Calculations on ZnNi₃CoO₄(PO₄) in #8 with DFT (r2SCAN) yield an atomic volume of 9.8 Å³/atom.